Computed values

La2VAlO6 [P4/mmm] was studied in LAK, where its net spin moment equals 0.20 μ_B/atom. Within HSE06, ZnNiO2 [Pmmm] is found to have a net spin moment of 0.00 μ_B/atom. TiVO4 [I41md] was studied in MGGAC, where its net spin moment equals 0.17 μ_B/atom. Fe5In2Si [Fmmm] (on the lattice of Fe5Al2Si) was studied in r2SCAN, where its net spin moment equals 0.61 μ_B/atom. CoPtF6 [R-3] was studied in B3LYP, where its net spin moment equals 0.38 μ_B/atom. Within LDA, Hf2CrMn [Fm-3m] (uniaxial strain ε = -3% along [111]) is found to have a net spin moment of 0.49 μ_B/atom. KLa2MnO5 [Immm] (collinear up-up-down state) was studied in PBEsol, where its net spin moment equals 0.16 μ_B/atom. TiIrCoRu [F-43m] was studied in LDA, where its net spin moment equals 0.46 μ_B/atom. CaCoNiGe2 [I-4m2] (under biaxial strain of -2% in the (001) plane) was studied in HSE06, where its net spin moment equals 0.24 μ_B/atom. Within rVV10, C10H24Cu2N4O8 [P-1] (at 0.5 gigapascals) (remark: not the ground state) is found to have a net spin moment of 0.04 μ_B/atom. Within PBEsol, MnAuSe4 [P2/m] (spins 120° spiral) is found to have a net spin moment of 0.00 μ_B/atom. CrPd12 [Im-3] was studied in r2SCAN (remark: not the ground state), where its net spin moment equals 0.04 μ_B/atom. Within HISS, CoAu4Cu3 [Pmmm] (remark: doubtful: it relaxed to a cell whose proportions differ from the given one's by over 8%) is found to have a net spin moment of 0.29 μ_B/atom. Within HSE06, ReCo3 [P6_3/mmc] is found to have a net spin moment of 1.45 μ_B/atom. VPtS3Se [P3m1] (spins alternating (10-10) planes) was studied in HSE06+D3(BJ), where its net spin moment equals 0.03 μ_B/atom. Within optB88-vdW, W2Re2S3Te5 [P3m1] is found to have a net spin moment of 0.02 μ_B/atom. Within r2SCAN, L12 Ni3Fe [Pm-3m] (under biaxial strain of +1.5% in the (111) plane) is found to have a net spin moment of 1.33 μ_B/atom. As measured, unstrained Ni3Fe (Cu3Au type, Pm-3m) has a saturation moment per atom of 1.2 μB (ordered, approximate). Ce2Se2BrCl [P-4m2] (+1% uniaxial strain along [001]) was studied in OFR2, where its net spin moment equals 0.33 μ_B/atom. C14H8Fe2N6O4S4 [P-1] (at 4 GPa) was studied in LDA+U, where its net spin moment equals 0.05 μ_B/atom. CrN [I4/mmm] (under biaxial strain of -1% in the (110) plane) was studied in PBEsol, where its net spin moment equals 0.00 μ_B/atom. CeCdPO [R-3m] (lattice fixed to that of CeZnPO) was studied in BEEF-vdW, where its net spin moment equals 0.25 μ_B/atom. Ni3Cd [Pmm2] (lattice fixed to that of Ni3Ag) was studied in HSEsol, where its net spin moment equals 0.52 μ_B/atom. Within r2SCAN, MgRhF6 [R-3] is found to have a net spin moment of 0.12 μ_B/atom. L10 MnGa [P4/mmm] (+1% uniaxial strain along [110]) was studied in PBEsol (remark: not the ground state), where its net spin moment equals 0.00 μ_B/atom. Rh8Co [I4/mmm] (at 4 gigapascals) was studied in PBEsol (remark: doubtful: two programs disagree under PBEsol), where its net spin moment equals 0.12 μ_B/atom. URuGa5 [P4/mmm] was studied in r2SCAN (remark: not the ground state), where its net spin moment equals 0.32 μ_B/atom. BaFe4O7 [P63/m] (+1.5% uniaxial strain along [1-100]) was studied in HSE12 (remark: not the ground state), where its net spin moment equals 1.67 μ_B/atom. Within LDA, Fe3NiS6 [R-3] is found to have a net spin moment of 0.17 μ_B/atom. Within OFR2, NiTi [P31m] is found to have a net spin moment of 0.17 μ_B/atom. Within r2SCAN+D3(BJ), Cu2RhF6 [R-3] is found to have a net spin moment of 0.11 μ_B/atom. CoPt2Al2 [Imm2] (lattice fixed to that of CoAg2Al2) was studied in mBEEF, where its net spin moment equals 0.32 μ_B/atom. Within PBEsol+SOC, UNi2Si2 [I4/mmm] is found to have a net spin moment of 0.00 μ_B/atom.